Calculated properties

| Formula | Symmetry | Theory | Result |
|---|---|---|---|
| orthorhombic Ti2TaMn3Ge3 | Amm2, No. 38 | r²SCAN | volume 15.2 Å³/atom |
| ZrVO3 | Pna21 | r2SCAN+U | shear modulus of elasticity 68 GPa; Young modulus 177 GPa |
| monoclinic Ge2MoO7 | P21, No. 4 | r2SCAN+rVV10 | ρ 5.64 g/cm^3; E_compound − E_competing phases 39 meV per atom; atomization energy per atom 5.35 eV/atom |
| monoclinic CuAl2Sn2P5 | C2, No. 5 | r2SCAN+rVV10 | net magnetic moment μ 0.00 Bohr magnetons per atom |